| compound | symmetry | theory | result |
|---|---|---|---|
| CdGa4N4O | R3m | DD-r²SCANH with spin-orbit coupling | theoretical band gap E_g 1.85 eV |
| ordered K0.5Na0.5NiO2 | P21/c | r²SCAN+U | density ρ 4.71 g/cc; E_hull (compound itself excluded from the hull) 41 meV per atom |
| ZrSn2O6 | P42/mnm | DFT-PBEsol | bulk modulus B 197 GPa |
| CaO3Zr(0001) slab | R-3 | DFT (r2SCAN) | ionisation energy 4.38 eV |